Task: estimate the HSE06-D3(BJ)//r2SCAN+rVV10 with a ωB97M-V cluster correction result for the reaction N-Ta(NH2)2(NMe2)2* + NH3 → N-Ta(NH2)3(NMe2)* + HNMe2 (co-reactant's ligand exchange; following N-H* + Ta(NMe2)5 → N-Ta(NMe2)4* + HNMe2 and then N-Ta(NMe2)4* + NH3 → N-Ta(NH2)(NMe2)3* + HNMe2 and then N-Ta(NH2)(NMe2)3* + NH3 → N-Ta(NH2)2(NMe2)2* + HNMe2; the grafted Ta is bonded to one NH of the surface) on β-Si3N4(0001) with 6.0 NH2 and 6.0 NH per nm² (1.50 nm² cell) (remark: not checked against measurements; includes a rearrangement after desorption).
Answer: energy required to desorb the gaseous product -0.09 eV